DFT results

Compound; Space group; Method; Remark; Electron effective mass [m0]
K4Se3S; P3m1, No. 156; MS2; -; 0.56
SrCaSn2O6; Amm2, No. 38; EV93; -; 0.36
Ga2SnTe; I-42d, No. 122; HSE06; -; 0.03
Cu2AlGaTe4; I-4, No. 82; r2SCAN+D3(BJ); -; 0.23
PbSb2O6; C2/m, No. 12; HSEsol; -; 0.47
Cd4Hg4S7Se; P3m1, No. 156; r2SCAN-L; doubtful: the gap is so narrow that the bands may be inverted; 0.05
Mg2ZnCd2S5; Imm2; PBEsol; -; 0.19
Li4BaP2; R-3m, No. 166; PBEsol; -; 0.42